r2SCAN+rVV10 predicts that Zn substituting for W in CaWO4 in C2/c (1 in 4) has a substitution energy of 11.43 eV.
PBEsol predicts that Sc substituting for Y (16-fold site) in Y3Cu7Zn2 in C2/m (1 in 9) has a substitution energy of -0.09 eV.
AM05 gives Pt substituting for Pd (next to 3 Al and 8 Mg) in Mg4Pd2GaAl in P-6m2 (1 in 8) (remark: doubtful: it includes the strain energy of another functional's geometry) a substitution energy of -0.74 eV.
SevenNet-0 (machine-learned potential) predicts that a lithium atom occupying a vanadium lattice site (Li_V) in B2 VRu (on 1 of 16 sublattice sites) has a substitution energy of -0.15 eV.
r2SCAN predicts that a tellurium atom occupying an antimony lattice site (Te_Sb) (site 4 of 4) in Ga5Al2Sb7 in I-4m2 (on 1 of 14 sublattice sites) (remark: doubtful) has a substitution energy of 0.54 eV.
MACE-MPA-0+D3(BJ) (machine-learned potential) predicts that a lithium atom occupying a zinc lattice site (Li_Zn) (site 4 of 5) in Mg3Zn5S5Se3 in Pm (on 1 of 10 sublattice sites) has a substitution energy of -0.08 eV.
OFR2 gives Lu substituting for Sc (4-fold site) in Sc2CrC2 in C2/m (1 in 12) (remark: doubtful: it includes the strain energy of another functional's geometry) a substitution energy of 0.21 eV.
r2SCAN+SOC predicts that a gallium atom occupying a tantalum lattice site (Ga_Ta) in TaSi2 in P3112 (on 1 of 9 sublattice sites) (remark: doubtful: it includes the strain energy of another functional's geometry) has a substitution energy of 4.36 eV.